Computed values

formula & symmetry & case & method & remark & result \\
\hline
amorphous In-Ga-Zn oxide (In:Ga:Zn = 4:2:3) & - & In atom (bonded to 5 O at 2.03 to 2.22 Å), defect-free, quenched sample 6 & DFT (r2SCAN) & such values missed their lab check, which had only other elements; a learned potential made the glass & ¹¹⁵In NMR quadrupolar coupling parameter C_Q 198 MHz; EFG asymmetry parameter η 0.51 \\
ScAl3 & Pm-3m, cubic & substitutional Li on the Sc site & RPBE on r2SCAN geometries & not checked against measurements & heat of solution of lithium (references: bulk Li and bulk Sc) 1.47 eV \\
the reaction Al(CH3CH(CH2)CH3)2(Cp)* → Al(CH3CH(CH2)CH3)2* + (Cp)* on Al-terminated θ-CuAl2(001) & - & - & rev-vdW-DF2 & this method missed its lab check; an earlier saddle may be higher; no saddle was found on the path & peak energy of the proposed reaction pathway with respect to the adsorbed reactant 0.03 eV; energy of the highest point on the proposed path relative to the gas-phase reactant -1.23 eV \\
ScF3(100) at its fivefold site & - & reaction Sc* + 3 F* + pyridine(g) → Sc vacancy + ScF3(py)(g) (py = pyridine) at a top Sc atom (originally bonded to 5 F), 1.62 nm² cell & HSE06-D3(BJ)//r2SCAN+rVV10 & not checked against measurements; the vacancy's form may be peculiar to r2SCAN+rVV10 & overall reaction energy, normalized per atom removed 4.25 eV \\
an isolated pair of neutral Te and Pt atoms & - & lowest electronic state found, classical scattering by the repulsive part of the potential, by centre-of-mass energy & scalar-relativistic ωB97M-V & not checked against measurements & momentum-transfer cross section at 100 eV 5.71 Å²; momentum-transfer cross section at 300 eV 3.82 Å²; momentum-transfer cross section at 1000 eV 2.21 Å²; momentum-transfer cross section at 3000 eV 1.25 Å² \\
H_i defect in amorphous In-Ga-Zn oxide, cation ratio In:Ga:Zn = 4:1:1 & - & 174-atom model no. 7 & DFT (r2SCAN) & a learned potential made the glass; the activation energy is too high, to judge by measurements; corrected for the glass's own relaxation & macroscopic migration barrier, highest saddle on the easiest long-range path minus deepest-site energy, q = +1 1.11 eV \\
electron-impact dissociative attachment of TaHF gas forming TaH and F⁻ & - & - & r2SCAN-D4//ωB97X-D3(BJ) & not checked against measurements; includes a large, rough spin-orbit shift; a ground state's spin is unsure & thermochemical onset at 0 K 3.23 eV \\
rutile TiO2 supercell (8 formula units) with 1 Ge substituting for Ti & - & fully strained epitaxial (110) film on RuO2, monoclinic Cm phase, ideal rutile axes, a ≤ b & r2SCAN+rVV10 & not checked against measurements; for one orientation of the dopants; the cell is polar, so this may be a frozen ferroelectric's response; undoped rutile TiO2 comes out much too soft; includes local shifts around the defects & ionic dipole moment per unit volume from formal charges 8.4 μC cm⁻² \\
(100) surface of Si0.5Ge0.5 in the 2×1 reconstruction with one H at each end of every dimer & - & etch step (*Si)SiF3 + HF(g) → *SiH + SiF4(g) (HF breaking the last Si-Si back bond; once the site has reacted with 2 HF), Si center with initial d(Si–F) = 1.58, 1.59, 1.59 Å and d(Si–Si) = 2.33 Å, breaking the 2.33 Å bond, cell area 1.22 nm² & transition-state theory on rev-vdW-DF2//r2SCAN+rVV10 & r2SCAN+rVV10 missed its lab check on barriers; one random arrangement of the alloy & log10(r/s⁻¹) for barrier crossing per vacant site from the gas at 1 Torr and 25 °C -15.6; log10(r/s⁻¹) for barrier crossing per vacant site from the gas at 1 Torr and 250 °C -7.7; log10(r/s⁻¹) for barrier crossing per vacant site from the gas at 1 Torr and 600 °C -3.4; log10 of the elementary-step rate constant in s⁻¹ from the adsorbed state at T = 25 °C -9.3; log10 of the elementary-step rate constant in s⁻¹ from the adsorbed state at T = 250 °C -0.1 \\
O vacancy in amorphous Ga–Zn–O with a cation ratio Ga:Zn of 2:1 & - & N = 168 atoms, sample 4, EF − E_CBM = 0, with respect to ½O2 & HISS & a learned potential made the glass; not checked against measurements & E_form,min + E_mig (long-range), charge +2 6.18 eV \\
α-Ga2O3 & R-3c, rhombohedral & substitutional B on the Ga site & DD-RSH-CAM & the host's gap may be too wide & (+/0) CTL above the VBM 2.01 eV; (+/0) CTL below the CBM 3.89 eV \\
gaseous Me2S & - & name: dimethyl sulfide & ωB97M-V without VV10//ωB97X-D3(BJ) & not checked against measurements & mean static electronic polarizability volume α′ 7.37 Å^3 \\
silicon (100) surface, 2×1 dimer reconstruction, with one hydrogen atom on each dimer atom & - & reaction H2 → H* + H* (opening one of the surface's Si-Si bonds), in-plane cell area 1.18 nm², pressure of the gas 10 Pa & transition-state theory on HSE06-D3(BJ)//r2SCAN+rVV10 & r2SCAN+rVV10 missed its lab check on barriers & log₁₀ of the net reaction rate per surface site (s⁻¹) at 150 °C, side reactions ignored -25.8; log₁₀ of the net reaction rate per surface site (s⁻¹) at 250 °C, side reactions ignored -20.3; log₁₀ of the net reaction rate per surface site (s⁻¹) at 350 °C, side reactions ignored -16.5; log₁₀ of the net reaction rate per surface site (s⁻¹) at 450 °C, side reactions ignored -13.8 \\
monoclinic As2Se3 & - & substitutional Sn on the As site, Wyckoff position 4e, coordinated by 3 Se at 2.42 Å on average & hybrid DFT (HSE06) & - & nearest-neighbor Sn-Se distance (charge state +1) 2.53 angstrom; off-centre displacement of the Sn atom at charge +1 0.43 angstrom; nearest-neighbor Sn-Se distance (charge state 0) 2.60 angstrom; off-centre displacement of the Sn atom at charge 0 0.11 angstrom; nearest-neighbor Sn-Se distance (charge state -1) 2.68 angstrom; off-centre displacement of the Sn atom at charge -1 0.34 angstrom \\
non-crystalline In–Ga–Zn oxide with [In]:[Ga]:[Zn] = 3:1:1 & - & O atom (bonded to 3 In and 1 Ga; to 2 In and 1 Ga without the defect; 3.22 Å from the defect) at an O vacancy (charge 0; the missing O was bonded to 3 In and 1 Ga; nearest metals In at 1.7 Å, Ga at 1.7 Å, In at 2.6 Å, In at 2.8 Å and In at 3.5 Å) & HSE06 on r2SCAN geometries & such values missed their lab check; a learned potential made the glass & ¹⁷O quadrupole coupling C_Q (eQV_zz/h) -3.11 MHz \\
clean RuAl(110) & - & surface Ru atom (bonded to 6 Al and 4 Ru, and to Al of the adsorbate; level with the adsorbate-free surface's top heavy atom) beside intact adsorbed AlMe2(OiPr), at a coverage of 1.00/nm² & r2SCAN on r2SCAN+rVV10 geometries & at best metastable, as a reacted form is lower & ground-state partial charge on Ru from Bader analysis -2.04 e; Bader charge on core-ionised Ru, counting the hole's positive charge -1.83 e \\
Ge & Fd-3m & slip by 1/2[1-10] on (111), in the shuffle set, with 2×10²⁰ free electrons per cm³ & DFT (r2SCAN) & not checked against measurements & unstable stacking-fault energy, relaxed only along the normal 1442 mJ/m²; normalized displacement at the GSFE curve maximum, with atoms relaxed only normal to the fault plane 0.5; τ_max (relaxed only along the normal) 12.21 GPa \\
WFCl4⁺ formation from gas-phase WF2Cl4 (e⁻ + WF2Cl4 → WFCl4⁺ + F + 2e⁻) & - & - & r2SCAN-D4//ωB97X-D3(BJ) & not checked against measurements & thermochemical onset at 0 K 12.67 eV \\
non-crystalline InGaZnO4 formed by cooling at 270 kelvin per picosecond & - & O atom (bonded to 2 In and 1 Ga at 1.78 to 2.11 Å), defect-free quenched configuration #7 & LAK on r2SCAN geometries & such values missed their lab check; a learned potential made the glass & ¹⁷O quadrupole coupling C_Q (eQV_zz/h) 4.65 MHz \\
uncovered, distorted (100) face of TaN in its cubic phase & - & C atom (bonded to H and 2 C, and to Ta of the surface; C-C 1.40 to 1.43 Å, C-surface Ta 2.74 Å) of intact adsorbed aniline, at a coverage of 0.65/nm² & r2SCAN on r2SCAN+rVV10 geometries & the thin slab distorts; the surface is metastable, as it has a lower form & ground-state partial charge on C from Bader analysis -0.26 e; Bader charge on core-ionised C, counting the hole's positive charge -1.27 e; change in adsorbate Bader electron population from the ground state to the core-hole state (overestimates electron transfer) 0.84 \\
oxidative addition reaction CoCl2 + HCl → CoHCl3 in the gas phase & - & - & PW6B95-D3(BJ)//ωB97X-D3(BJ) & the same calculation in ωB97M-V missed its lab check on activation energies; the saddle lies below the product; spin-contaminated & 298 K activation enthalpy for the doublet channel measured from the separated-reactant asymptote 203.2 kJ/mol \\
TiO2 in its rutile form & - & (101) layer strained to match IrO2 in plane, space group P21/c, indexed on the ideal rutile cell, single domain, fixed lattice vectors, 0 K & DFT-LDA & the same calculation in r2SCAN+rVV10 missed its lab check; functionals disagree over twofold along one direction; undoped rutile TiO2 comes out much too soft & lowest principal value of the static dielectric constant κ 133; middle principal value of the diagonalised static permittivity tensor 202; largest eigenvalue of the static dielectric tensor 266 \\
Ga-doped zinc-blende AlN (50% of cations replaced) & - & no applied stress, one SQS realization with cell contents Al24Ga24N48 & HSE06 on r2SCAN+rVV10 geometries & this method missed its lab check & theoretical Eg (counting any defect levels) 4.21 eV \\
gaseous RuF3Cl⁺ & - & doublet, cation of: chlorotrifluororuthenium & ωB97X-D3(BJ) & a ground state's spin is unsure & zero-point energy correction 0.223 eV; lowest normal-mode frequency (harmonic) 95 cm^-1; highest vibrational frequency in the harmonic approximation 815 cm^-1 \\
bare Cu(111) & - & one impact of a neutral 15 eV Ar atom, incident along the normal, on a line that passes 0.71 Å from Cu at the top and 1.90 Å from Cu at the top, slab at 0 K, depths below the host's highest atom, negative above it & r2SCAN molecular dynamics & one trajectory, not a mean & r(projectile–nearest atom) at t = 53 fs 2.04 angstrom; r(projectile–nearest atom) at t = 70.6 fs 2.38 angstrom; r(projectile–nearest atom) at t = 86.8 fs 2.91 angstrom; r(projectile–nearest atom) at t = 102.3 fs 3.43 angstrom; r(projectile–nearest atom) at t = 117.5 fs 3.76 angstrom; r(projectile–nearest atom) at t = 132.7 fs 4.17 angstrom \\
the gas-phase dissociative ionization e⁻ + W(iPr)Cl5 → WCl5 + iPr⁺ + 2 e⁻ & - & - & ωB97M-V//ωB97X-D3(BJ) & not checked against measurements & thermochemical onset at 0 K 7.93 eV \\
non-crystalline In–Ga–Zn oxide with [In]:[Ga]:[Zn] = 1:3:2 & - & O atom (bonded to 1 Ga and 2 Zn; 3.24 Å from the defect) at an O vacancy (charge 0; the missing O was bonded to 1 In, 1 Ga and 1 Zn; nearest metals Zn at 1.5 Å, Ga at 1.6 Å, In at 2.5 Å, Ga at 3.1 Å and Ga at 3.1 Å) & LAK on r2SCAN geometries & such values missed their lab check; a learned potential made the glass; the sign means little, as η is near 1 & ¹⁷O quadrupole coupling C_Q (eQV_zz/h) -3.38 MHz \\
aqueous-phase Sn–O bond breaking by the OH⁻ anion in tin silicate modeled by the Sn(OH)3-OSi(OH)3 cluster & - & with 3 extra water molecules treated explicitly, 1 mol L⁻¹ etchant, via hydrolysis & LC-ωPBE-D3(BJ)/SMD//B3LYP-D4 & this method missed its lab check; the change with temperature is unreliable; rough, as its top isn't a saddle; the metal has fewer neighbors than in many solids, so may react far more easily than its film; the metal may hold too few waters; ωB97M-V's barriers on metals are below measured ones; forms with a further bridge, which can be much lower, were left out & log10 of the Eyring rate constant per bond (s⁻¹) at 80 °C and 1 M etchant 7.1 \\
OH-terminated amorphous HfO2 (6.7 OH nm⁻²) & - & reaction O-H* + HfCl4 → O-HfCl3* + HCl at a full inhibitor layer of 3-hexyne (bound by hexyne + H* → C6H11*; 2.5 per nm²), less one molecule per cell,, in-plane cell area 1.19 nm², pressure of the gas 10 Pa & transition-state theory on r2SCAN+rVV10 & not checked against measurements; one patch of a glass that a learned potential made; with estimated vibrations & Arrhenius activation energy for reaction from the adsorbed state (250 °C) 0.52 eV; log10 of the frequency factor for reaction of the adsorbed molecule in s⁻¹ at 250 °C 13.1; log10 of the rate constant from the adsorbed state in s⁻¹ at 250 °C 8.1; log10(k_rev/s⁻¹) at 250 °C 7.4; Arrhenius activation energy of the gaseous product's desorption step, 250 °C 0.42 eV; log10 of the prefactor of desorption of the gaseous product in s⁻¹ at 250 °C 14.2 \\
Ir(ads) on Ir(111) (O precoverage: 5.8 atoms per nm²) & - & A = 1.03 nm² & rev-vdW-DF2 & - & shortest adsorbate-surface Ir-Ir bond length 2.53 angstrom \\
TiN & Fm-3m, cubic & [010] step on the (100) surface, non-reconstructed (201) vicinal slab, 1 ML step height, 4.2 Å terrace width & RPBE on rescaled PBEsol geometries & the same calculation in r2SCAN+rVV10 missed its lab check & step energy per repeat unit along the edge 991 meV; ledge energy per unit length 231.6 meV/Å \\
step in which adsorbed Si2H6 and adsorbed F react to give adsorbed SiH3SiH2 and adsorbed HF on Mo(111) & - & - & RPBE//rev-vdW-DF2 & the path may rise further; only an estimate, as no saddle converged; further bonds break past the saddle & Ea relative to separately adsorbed reactants 0.24 eV \\